DFT results

HISS run on Mg2ZnPb3Se3Te3 (No. 157) (remark: without LO-TO splitting) finished: maximum zone-center phonon frequency (no LO-TO splitting) = 247 cm⁻¹